DFT results

compound, theory, formation enthalpy [eV atom⁻¹], experimental value
Sr-åkermanite (distrontium magnesium disilicate), r2SCAN0, -3.29, formation enthalpy -921.74 kcal/mol (298 K)